Calculated properties

r2SCAN meta-GGA gives N occupying one O site near the interface between (001)-oriented bixbyite In2O3 and an amorphous Al2O3 overlayer (2.5 Å into the bixbyite In2O3 from interface 1) (remark: one site in one model; a metastable level in HSE06; includes a wider rearrangement of the stack; an unsure charge correction; the same calculation in HSE06 missed its lab check) a transition level above valence band of bixbyite In2O3 (+4/+3) of 1.46 eV.